Calculated properties

PdAu2Al6 (001) surface (Immm), 12.6 Å film
functional: MS0
D(E) averaged from about 0.2 eV below to about 0.2 eV above E_F: 0.385 states/eV per atom

Y4SiSe3 (I4/mmm)
functional: r2SCAN meta-GGA
D(E) averaged from about 0.2 eV below to about 0.2 eV above E_F: 0.338 states/eV per atom

MgAuCu2 (100) surface (I4/mmm), 7.7 Å film
functional: HSE06 hybrid DFT
remark: doubtful
D(E) averaged from about 0.2 eV below to about 0.2 eV above E_F: 0.268 states/eV per atom

La3Ag4Sn2Ge2 (110) surface (C2/m), 12.9 Å film
functional: r2SCAN+SOC
D(E) averaged from about 0.2 eV below to about 0.2 eV above E_F: 0.552 states/eV per atom

Y2Ge3 (001) surface (Immm), 12.5 Å film
functional: DFT-LDA
D(E) averaged from about 0.2 eV below to about 0.2 eV above E_F: 0.631 states/eV per atom

YSc2Te4, slab model of the (001) surface, about 13 Å thick (on the ordered crystal's own axes), with S for the outermost Te
functional: HSE06 hybrid DFT
D(E) averaged from about 0.2 eV below to about 0.2 eV above E_F: 0.482 states/eV per atom

Hf2Co4Ga3 (C2/m), (110) surface, 11.1 Å film
functional: r2SCAN meta-GGA
remark: doubtful: the cells may be in different spin or electronic states, so their differences needn't come from the stated change
D(E) averaged from about 0.2 eV below to about 0.2 eV above E_F: 0.371 states/eV per atom
spin polarisation of the electronic states near the Fermi level: 20.82 %

La5Ag3 (P4/mmm)
functional: vdW-DF2
D(E) averaged from about 0.2 eV below to about 0.2 eV above E_F: 1.339 states/eV per atom